Computed values

Within DFT-PBEsol, tetragonal IrCr (1 1 0) (space group P4/mmm) (film thickness 5.6 Å) (remark: doubtful: the cells may be in different spin or electronic states, so their differences needn't come from the stated change) is found to have a net spin moment of 0.5 μ_B/atom. LiCd3Ti4Al4Ga4 (space group Fmm2) was studied in HISS, where its cell volume per atom equals 16 Å3/atom. TiNbSi4 (space group C2/m) was studied in DFT-r2SCAN, where its near-Fermi-level density of states (DOS, window half-width ≈ 0.4 eV) equals 0.386 states/eV per atom. Within r2SCAN-L, substitutional Be (BeAl) in tetragonal aluminum (space group I4/mmm) (1/36 substitution) is found to have a near-Fermi-level density of states (DOS, window half-width ≈ 0.4 eV) of 0.359 states/eV per atom. triclinic NiCo3Ti2Si3Ge (space group P1) was studied in DFT-PBEsol, where its calculated band gap equals 0.0 eV. tetragonal CuAg9 (1 0 1) (space group P4/mmm) (film thickness 8.5 Å) was studied in DFT-PBEsol, where its γ_surf equals 1.2 J/m2. Within DFT-PBEsol, tetragonal Sn3GaPd2Sc6 (space group I4mm) is found to have a cell volume per atom of 20 Å3/atom. Within DFT-r2SCAN, Mn replacing Pb (MnPb) in trigonal Pb2Ti6O (space group P-3m1) (1/6 substitution) is found to have a near-Fermi-level density of states (DOS, window half-width ≈ 0.4 eV) of 0.872 states/eV per atom, a spin polarization near the Fermi level of 5.08 %, a net spin magnetic moment per cell of 2.399 μ_B and a maximum spin magnetic moment on a single atom of 3.838 μ_B.